Calculated properties

the gas-phase dissociative electron attachment e⁻ + ScCl2(NHMe) → ScCl(NHMe) + Cl⁻
functional: ωB97M-V//ωB97X-D3(BJ)
remark: not checked against measurements
Eth (thermochemical, 0 K): 1.80 eV

coherent rutile TiO2/ZrO2 multilayer with periodic (101) stacking, 1 and 1 cation planes in turn, stress-free, space group Pc
functional: DFT-LDA
remark: not checked against measurements
calculated band gap: 2.4 eV

α-quartz SiO2, (v(O) + C(Si)) complex, charge -1, spin 1/2, about C1 symmetry, nucleus: Si with 3 O at 1.61 to 1.65 Å and 1 C at 1.87 Å, 1.87 Å from the atom with the most spin
functional: r2SCAN on HSE06 geometries
net spin within the atom's Voronoi cell: 0.041 electrons

Ni at the Σ9 (114)[1-10] symmetric tilt grain boundary in bcc Mo, substituting for Mo, 2.37 solute atoms per nm²
functional: PBEsol + Landauer transport
remark: the same calculation in r2SCAN missed its lab check on pure metals' clean boundaries
solute contribution to the specific grain boundary resistance: 0.010 fΩ m²
AR: 0.851 fΩ m²
mean electron reflection probability: 51.9 %
area-normalised Landauer conductance, G/A: 0.6096 ×10¹⁵ S/m²

P63mc 4H-SiC with 1.56% substitution of Si by B (7.6×10²⁰ cm⁻³), periodic array of neutral dopants, site beside 4 C (hexagonal), at the undoped r2SCAN lattice, site symmetry 3m, no spin-orbit coupling
functional: r2SCAN meta-GGA
remark: the same calculation in HSE06 missed its lab check; another form is close in energy, and other methods may prefer it
calculated Eg(doped) − Eg(undoped), taken between host-like band edges: -0.035 eV

antiparallel PtS2/HfS2 heterobilayer with AbC BaC stacking (PtS2 on top), sites lettered from the bottom, anions in capitals, strained to a common lattice
functional: rev-vdW-DF2
remark: not checked against measurements
electrostatic potential jump from the vacuum below to the vacuum above: -201.6 mV
ω_shear (rigid layers): 14.4 1/cm
ω_LBM (rigid layers): 29.3 1/cm

interstitial hydrogen near the interfaces of a Hf0.5Zr0.5O2/SiO2 bilayer dielectric on Si(001), 1.6 Å into the amorphous SiO2 from interface 1, the upper (001) face of Si against SiO2, bonded to 1 Si at charge +1, bonded to 1 Si at charge -1
functional: HISS
remark: one site in one model; shallow levels aren't counted; probably a metastable form; its depth differs with its charge
preferred charge state for a Fermi level at the Si valence-band edge: 1 e
stable defect charge at the n-type limit of the Si gap (EF = E_CBM): -1 e

monoclinic ZrO2, Re(Zr) center, net spin 0 μB at charge -3 and 1 μB at charge -4, in a metastable form at charge -3
functional: DD-r2SCAN
remark: one charge is never the lowest (negative U); a lower electronic state was found; such values missed their lab check
vertical PL energy, conduction band electron captured by the defect at q = -3: 0.51 eV
vertical absorption energy for exciting an electron from the defect at charge -4 to the conduction band: 2.52 eV

gas-phase reaction CH2CHNH2 → C2H2 + NH3
functional: CCSD(T)//PBE0-D3(BJ)
remark: not checked against measurements
molar enthalpy of reaction at 298 K: 127.4 kJ/mol

amorphous indium gallium zinc oxide with an atomic ratio of In:Ga:Zn = 5:1:6, Zn atom (neighbours O at 1.98, 2.02, 2.03, 2.10 and 2.25 Å; nearest metal Zn at 2.92 Å), defect-free, quenched sample 1
functional: LAK ΔSCF on r2SCAN geometries
remark: not checked against measurements; a learned potential made the glass
ΔEB(Zn 2p) with respect to the pristine-film Zn average: -0.19 eV

amorphous ZrSiO4, one He atom, at one cell's bottleneck, in a ring of 5 Zr, 4 Si and 9 O atoms, centred 2.05 Å from the nearest atom of the undisturbed glass, closest contact He to O 2.22 Å
functional: rev-vdW-DF2 on r2SCAN+rVV10 geometries
remark: the same calculation in r2SCAN+rVV10 missed its lab check on average over such films; a learned potential made the glass
Ea for permeation (highest transition state on the easiest route through the glass vs. the free gas): 0.54 eV
diffusion energy barrier ΔE_diff (top of the easiest pathway through the glass, with the lowest-energy site as zero): 0.49 eV

aqueous-phase Si–N bond cleavage by H2O in the silicon nitride model cluster Si(NH2)F2-NHSiH3, 3 further explicit waters, in pure water, associative path
functional: ωB97M-V/SMD//B3LYP-D4
remark: this method missed its lab check
IM3 adduct electronic energy (vs. free reactants): -95.3 kJ/mol
electronic energy of the fourth transition state relative to the separated reactants (Si-O forms): -55.9 kJ/mol
IM4 adduct electronic energy relative to the sum of the isolated reactant energies: -68.4 kJ/mol
electronic energy of the fifth transition state relative to the separated reactants (2 H transfers): -35.2 kJ/mol
electronic energy of the fifth intermediate (adduct) relative to the separated reactants: -115.1 kJ/mol
electronic energy of the sixth transition state relative to the separated reactants (Si-N breaks): -84.9 kJ/mol

cubic Y2O3 (Ia-3), Ni(Y) center, on the 8a site with 6 O neighbours at a mean 2.28 Å
functional: r2SCAN meta-GGA
remark: this charge state isn't settled
d_min(Ni–O), q = -3: 1.86 Å
Δr(Ni) from the lattice site, q = -3: 1.40 Å

the gas-phase dissociation Ga(NEtMe)3 → Ga(NEtMe)2 + NEtMe
functional: ωB97M-V//ωB97X-D3(BJ)
remark: not checked against measurements
BDE at 0 K: 3.14 eV

Cl-covered Si(001)-2×1, reaction Ge2H6(g) + Cl* → GeH3* + GeH3Cl(g) (exchange with a surface group; the two bonds swap partners) at a surface Ge atom next to Ge, 2.36 nm² cell
functional: ωB97M-V//r2SCAN+rVV10
remark: not checked against measurements; includes a rearrangement after desorption
desorption energy of the gaseous product: 0.09 eV

step Al(CH3)3(ad) + [Co(tmeda)Cl2](ad) → Al(CH3)3Cl(ad) + [Co(tmeda)Cl](ad) at the Al/Co-terminated (110) face of CoAl, tmeda: tetramethylethylenediamine
functional: rev-vdW-DF2
remark: this method puts whole depositions too far uphill
reaction energy relative to isolated adsorbed species, without coadsorbate interactions: -0.27 eV

fcc Au symmetric tilt Σ5 (310)/[001] GB with Bi solute, one solute atom per 0.54 nm²
functional: r2SCAN meta-GGA
remark: only its sign was checked against measurements
Rice-Wang change in work of separation per solute atom, solute at its most stable site on either fracture surface (negative if embrittling): -0.79 eV
work of separation with solute minus that without, per area (solute at the most stable site of either fracture surface): -0.24 J/m²

gas-phase reaction in which the acetylacetonate complex Ir(acac)(CO)2 oxidatively adds SiH4 to afford IrH(SiH3)(acac)(CO)2, acac: acetylacetonate
functional: transition-state theory with Eckart tunneling on PBE0-D3(BJ)//ωB97X-D3(BJ)
remark: the same calculation in ωB97M-V missed its lab check on rates; may be far slower at low pressure
log10 of the high-pressure-limit rate constant (cm³ molecule⁻¹ s⁻¹) at 100 °C: -20.8
log10 of the high-pressure-limit rate constant (cm³ molecule⁻¹ s⁻¹) at 200 °C: -19.2
log10 of the high-pressure-limit rate constant (cm³ molecule⁻¹ s⁻¹) at 300 °C: -18.1
log10 of the high-pressure-limit rate constant (cm³ molecule⁻¹ s⁻¹) at 400 °C: -17.3

Al2O3(0001) (α phase, clean surface), ordered monolayer of the carboxylic acid C5H10O2 (R-COOH → RCOO* + H*, R = butyl, H* on a surface anion)
functional: r2SCAN+rVV10 on rev-vdW-DF2 geometries
remark: not checked against measurements; a small difference, which magnifies errors; at one density or more, a surface atom has sunk, which raises the work function, and another form may be as low
differential reaction energy per molecule from 2.56 to 3.41 molecules/nm² (negative = favorable): -2.1 eV
differential reaction energy per molecule from 3.41 to 5.11 molecules/nm² (negative = favorable): -2.4 eV

bare W(110), bis(ethylbenzene)molybdenum adsorbed on a full inhibitor layer of butanal (bound by butanal → C4H7O* + ½ H2; 4.0 per nm²), 1.48 nm² cell
functional: transition-state theory on r2SCAN+rVV10
remark: not checked against measurements; with estimated vibrations
Arrhenius E_des for intact molecular desorption at 250 °C: 0.69 eV
log10 of the attempt frequency for molecular desorption in s⁻¹ at 250 °C: 18.4
150 °C rate constant for desorption as the intact molecule, as log10(k/s⁻¹): 10.2
250 °C rate constant for desorption as the intact molecule, as log10(k/s⁻¹): 11.8
350 °C rate constant for desorption as the intact molecule, as log10(k/s⁻¹): 12.8

the first intermediate in the aqueous cleavage of the Ge-F bond of Ge(OH)3-F by H2O2 (keeping its O-O bond), 3 further explicit waters, etchant at 1 mol/L, associative path; at this point: adduct
functional: ωB97M-V/SMD//B3LYP-D4
Wiberg bond index (WBI) for the Ge-F bond to the departing group: 0.55
IAO atomic charge at the Ge centre: 1.79 e
IAO atomic charge on the departing F atom: -0.62 e

In-substituted wurtzite GaN (41.7% cation-site substitution), stress-free, one quasi-random Ga28In20N48 cell
functional: DFT (PBEsol)
remark: not checked against measurements
piezoelectric coupling coefficient kt^2: 2.5 %

gaseous AsH2(NEtMe), name: (ethylmethylamino)arsine
functional: PBE0-D3(BJ)//ωB97X-D3(BJ)
remark: not checked against measurements
VIE: 8.18 eV

dissociative electron attachment to gas-phase CoBr3 yielding Br⁻ and CoBr2
functional: PBE0-D3(BJ)//ωB97X-D3(BJ)
remark: not checked against measurements
Eth (thermochemical, 0 K): -1.78 eV

ZnF2(110), reaction Zn* + F* + Si(CH3)3(OCH3)(g) → Zn(OCH3)* + SiF(CH3)3(g) at a top Zn atom (originally bonded to 5 F), 1.65 nm² cell
functional: rev-vdW-DF2//r2SCAN+rVV10
remark: not checked against measurements
ΔE_rxn for the ligand-uptake step: -0.57 eV

isolated Ni⁰–Tc⁰ atom pair, lowest electronic state found, classical scattering by the repulsive part of the potential, by centre-of-mass energy
functional: scalar-relativistic MP2
remark: not checked against measurements; less sure, as one determinant describes the pair poorly; far from CCSD(T), as second order isn't enough
diffusion cross section at 100 eV: 3.70 Å²
diffusion cross section at 300 eV: 2.40 Å²
diffusion cross section at 1000 eV: 1.37 Å²
diffusion cross section at 3000 eV: 0.746 Å²

amorphous In-Zn oxide (In:Zn = 1:1), O atom (bonded to 1 In and 3 Zn at 1.91 to 2.18 Å), defect-free, quenched sample 3
functional: LAK on r2SCAN geometries
remark: such values missed their lab check; a learned potential made the glass
nuclear quadrupole coupling constant C_Q of ¹⁷O: 1.92 MHz

an extra K atom in amorphous InGaZnO4, charge +1, Fermi level at mid-gap, mean over cells' lowest sites
functional: r2SCAN+rVV10 on r2SCAN geometries
remark: not checked against measurements; a learned potential made the glass
solution energy with respect to elemental bulk K: -2.92 eV
solution energy with a gas-phase K atom as reference: -3.84 eV

4H-SiC (P63mc), Hf on C's site, on the 2b site with 4 Si neighbours at a mean 1.88 Å
functional: r2SCAN meta-GGA
remark: the spin is unsure
Hf local moment for q = +1 (PAW sphere): 0.34 μB
Hf local moment for q = -1 (PAW sphere): 0.32 μB

C (Fd-3m), (C(i) + C(i)) complex, charge +1, spin 1/2, about C2h symmetry, nucleus: C with 3 C at 1.33 to 1.35 Å, part of the defect and with the most spin, mean of 2 alike
functional: PBEsol on HSE06 geometries
remark: not a gapped ground state in this method
carbon-13 contact hyperfine coupling: 5.77 MHz
b(¹³C) (where A∥ = a + 2b): 22.6 MHz
net spin within the atom's Voronoi cell: 0.184 electrons

rhombohedral YOF (R-3m), P on Y's site
functional: HSE06 hybrid DFT
remark: the host's gap may be too narrow
(2+/0) charge transition level above the VBM: 4.17 eV
(2+/0) charge transition level below the CBM: 2.46 eV

the gas-phase ion-pair formation e⁻ + AlMe(NH2)2 → Al(NH2)2⁺ + CH3⁻ + e⁻
functional: PBE0-D3(BJ)//ωB97X-D3(BJ)
remark: not checked against measurements
Eth (thermochemical, 0 K): 10.27 eV